When scheelite-type SrMoO4 (I41/a) (+3% biaxial strain in the (100) plane) is calculated with PET-MAD-S 1.6 (machine-learned potential), the strain-induced change in total energy is 8.147 meV/atom and the average in-plane stress (σ$_{xx}$ + σ$_{yy}$)/2 (tensile > 0) is 2.932 GPa. We ran AM05 on CaCl2-type PtO$_2$ (-4.5% uniaxial strain along [001], other dimensions held) and found that its strain-induced change in total energy is 32.14 meV/atom and its tension-positive uniaxial stress is -21.50 GPa. When In$_2$Ga$_2$Se$_3$Te (Cm, No. 8) (-1% biaxial strain in the (100) plane) is calculated with rVV10, the strain-induced change in total energy is 1.412 meV/atom and the average in-plane stress (σ$_{xx}$ + σ$_{yy}$)/2 (tensile > 0) is -0.769 GPa. We ran SevenNet-l3i5 (machine-learned potential) on MoPd$_4$ (I4/m, No. 87) (+2% biaxial strain in the (001) plane) and found that its strain-induced change in total energy is 3.465 meV/atom and its average in-plane stress (σ$_{xx}$ + σ$_{yy}$)/2 (tensile > 0) is 1.717 GPa. We ran rVV10 on InCl$_2$Br (C2/m, No. 12) (+4.5% shear strain between [010] and [001]) and found that its strain-induced change in total energy is 1.632 meV/atom and its shearing stress (τ) is 0.406 GPa. We ran SevenNet-0+D3(BJ) (machine-learned potential) on Ba$_2$CdTeO$_6$ (R$\bar{3}$, No. 148) (+3.6% biaxial strain in the (0001) plane) and found that its strain-induced change in total energy is 20.63 meV/atom and its average in-plane stress (σ$_{xx}$ + σ$_{yy}$)/2 (tensile > 0) is 5.997 GPa. When wurtzite AlN (+1% uniaxial strain along [0001], other dimensions held) is calculated with r²SCAN, the strain-induced change in total energy is 1.247 meV/atom and the tension-positive uniaxial stress is 3.836 GPa. When ordered InAs$_{0.25}$Sb$_{0.75}$ (Pmm2, No. 25) (+2% biaxial strain in the (001) plane) is calculated with LDA, the strain-induced change in total energy is 4.673 meV/atom and the average in-plane stress (σ$_{xx}$ + σ$_{yy}$)/2 (tensile > 0) is 1.175 GPa. When In$_4$GaAsSb$_4$ (Imm2, No. 44) (+2.4% biaxial strain in the (001) plane, other dimensions held) is calculated with r²SCAN, the strain-induced change in total energy is 11.63 meV/atom and the average in-plane stress (σ$_{xx}$ + σ$_{yy}$)/2 (tensile > 0) is 2.257 GPa. We ran optB88-vdW on cubic CdTe (+1.5% shear strain between [001] and [110]) and found that its strain-induced change in total energy is 0.430 meV/atom and its shearing stress (τ) is 0.251 GPa. We ran MACE-MPA-0 (machine-learned potential) on hexagonal Gd$_2$O$_3$ (P$\bar{3}$m1, No. 164) (+2.25% shear strain between [1-100] and [0001]) and found that its strain-induced change in total energy is 1.444 meV/atom and its shearing stress (τ) is 1.426 GPa. When RbAlPH (P63mc) (+3% biaxial strain in the (0001) plane) is calculated with rev-vdW-DF2, the strain-induced change in total energy is 12.28 meV/atom and the average in-plane stress (σ$_{xx}$ + σ$_{yy}$)/2 (tensile > 0) is 2.880 GPa. We ran MACE-MPA-0+D3(BJ) (machine-learned potential) on chalcopyrite AgAlTe$_2$ (-1.6% biaxial strain in the (110) plane) and found that its strain-induced change in total energy is 3.195 meV/atom and its average in-plane stress (σ$_{xx}$ + σ$_{yy}$)/2 (tensile > 0) is -1.051 GPa. When GaAlN2 (P-4m2) (+0.8% biaxial strain in the (001) plane) is calculated with PET-OMat-S (machine-learned potential), the strain-induced change in total energy is 1.197 meV/atom and the average in-plane stress (σ$_{xx}$ + σ$_{yy}$)/2 (tensile > 0) is 2.123 GPa. We ran PBEsol on Mg$_2$Pb$_2$SnS$_5$ (R3m, No. 160) (+1.2% uniaxial strain along [0001]) and found that its strain-induced change in total energy is 0.735 meV/atom and its tension-positive uniaxial stress is 0.901 GPa. When AgCu$_2$I$_4$ (P$\bar{4}$2m, No. 111) (-2.4% biaxial strain in the (001) plane) is calculated with PBEsol, the strain-induced change in total energy is 3.409 meV/atom and the average in-plane stress (σ$_{xx}$ + σ$_{yy}$)/2 (tensile > 0) is -0.718 GPa.